First-principles data

We ran PBEsol on ordered Ba₀.₅Sr₀.₅Fe₂P₂ in Cmmm and found that its DOS near E_F (about ±0.4 eV) is 0.599 states/eV per atom and its enthalpy of mixing ΔH_mix from the I4/mmm end members BaFe₂P₂ and SrFe₂P₂ is 11.16 meV/atom. We ran LDA on In₃NPSb in Cm and found that its DOS near E_F (about ±0.4 eV) is 0.185 states/eV per atom. We ran LDA on Ti₄CN in Cmmm and found that its DOS near E_F (about ±0.4 eV) is 0.622 states/eV per atom. When RuIr3Ga4 in Im-3m is calculated with HLE17, the DOS near E_F (about ±0.4 eV) is 0.222 states/eV per atom. When Co₆ZnGaPb₄ in P6/mmm is calculated with PBEsol, the DOS near E_F (about ±0.4 eV) is 1.156 states/eV per atom, the spin polarization ratio near the Fermi energy is -52.04 %, the shear modulus (VRH average) is 27.24 GPa, the Young's modulus E in the Hill approximation is 75.96 GPa, the elastic stiffness c11 is 158.0 GPa and the elastic stiffness c12 is 141.2 GPa. When LaTi₂Pd₂ in Fmmm is calculated with PBEsol (remark: doubtful: it relaxed to a cell whose proportions differ from the given one's by over 8%), the DOS near E_F (about ±0.4 eV) is 1.063 states/eV per atom and the highest phonon frequency at q = 0 for the cell used in the calculation is 291.3 cm⁻¹. When ZrPd₈ in I4/mmm is calculated with r2SCAN, the DOS near E_F (about ±0.4 eV) is 0.837 states/eV per atom and the highest phonon frequency at q = 0 for the cell used in the calculation is 195.4 cm⁻¹. We ran PBEsol on ScZrCoZn in P4mm and found that its DOS near E_F (about ±0.4 eV) is 0.812 states/eV per atom and its spin polarization ratio near the Fermi energy is -0.65 %. We ran HSE06+D3(BJ) on PtTe2 in P-3m1 and found that its DOS near E_F (about ±0.4 eV) is 0.317 states/eV per atom. When Zr₄NiCo in I422 is calculated with HISS+SOC, the DOS near E_F (about ±0.4 eV) is 0.738 states/eV per atom. We ran PBEsol on FeCo2InGa3 in C2/m (remark: doubtful) and found that its DOS near E_F (about ±0.4 eV) is 0.551 states/eV per atom, its spin polarization ratio near the Fermi energy is -8.06 %, its largest single-site spin moment (m_max) is 0.793 μB and its enthalpy of mixing ΔH_mix from the I4/mmm end members FeCo₂In₄ and FeCo₂Ga₄ is 52.49 meV/atom. We ran r2SCAN on Ru₃InSiGe in I4/mmm and found that its DOS near E_F (about ±0.4 eV) is 0.428 states/eV per atom, its shear modulus (VRH average) is 67.25 GPa, its Young's modulus E in the Hill approximation is 182.8 GPa, its elastic stiffness c11 is 329.7 GPa, its elastic stiffness c12 is 196.4 GPa and its elastic stiffness c13 is 154.5 GPa. When Ta6C5 in C2/m is calculated with HSE06, the DOS near E_F (about ±0.4 eV) is 0.267 states/eV per atom. When La₂Sc₃P₄As in Imm2 is calculated with PBEsol, the DOS near E_F (about ±0.4 eV) is 0.188 states/eV per atom, the shear modulus (VRH average) is 43.94 GPa, the Young's modulus E in the Hill approximation is 112.5 GPa, the highest phonon frequency at q = 0 for the cell used in the calculation is 316.4 cm⁻¹, the enthalpy of mixing ΔH_mix from the Immm end members La₅P₄As and Sc₅P₄As is 123.0 meV/atom and the isotropic Poisson ratio (VRH) is 0.281. When CaLaFe₂C₂ in Imma is calculated with PBEsol, the DOS near E_F (about ±0.4 eV) is 0.875 states/eV per atom, the shear modulus (VRH average) is 37.42 GPa, the Young's modulus E in the Hill approximation is 94.63 GPa, the highest phonon frequency at q = 0 for the cell used in the calculation is 596.9 cm⁻¹, the enthalpy of mixing ΔH_mix from the P4/nmm end members CaFeC and LaFeC is 18.46 meV/atom and the isotropic Poisson ratio (VRH) is 0.264. When Ta2ZrSi3C6 in P3m1 is calculated with HSE12s, the DOS near E_F (about ±0.4 eV) is 0.267 states/eV per atom. We ran optPBE-vdW on BeZnPb₂Sb₂As₂ in P1 and found that its DOS near E_F (about ±0.4 eV) is 0.210 states/eV per atom. When LaSnO in P4/nmm is calculated with PBEsol (remark: doubtful), the DOS near E_F (about ±0.4 eV) is 0.311 states/eV per atom. When Ca₂ScWO₆ in C2/m is calculated with BEEF-vdW, the DOS near E_F (about ±0.4 eV) is 0.412 states/eV per atom. When Mg₂IrCu₃ in R-3m is calculated with BEEF-vdW, the DOS near E_F (about ±0.4 eV) is 0.427 states/eV per atom. When CaCdGa₃ in F222 is calculated with rev-vdW-DF2, the DOS near E_F (about ±0.4 eV) is 0.246 states/eV per atom. We ran HSE06 on beta-CoGa and found that its DOS near E_F (about ±0.4 eV) is 0.333 states/eV per atom. When LuCd in R-3m is calculated with r2SCAN, the DOS near E_F (about ±0.4 eV) is 0.640 states/eV per atom. We ran rVV10 on NbSSe in P3m1 and found that its DOS near E_F (about ±0.4 eV) is 0.739 states/eV per atom.